We ran rev-vdW-DF2 on the band of the twist of CH2 bonded to two C (mixed with the bend of CH bonded to two C and Ir; the lower in wavenumber of 2 such; one mode per cell) at the reacting site after the step O-H* + Ir(MeCp)(chd) → O-Ir(chd)* + MeCpH (chd = 1,3-cyclohexadiene) on α-cristobalite SiO2(101) slab bearing 4.9 single silanols (≡Si-OH) per square nanometer of surface (cell area 1.6 nm²) (remark: such values missed their lab check in r2SCAN+rVV10; the product may have lower forms) and found that its harmonic wavenumber is 1167 cm-1.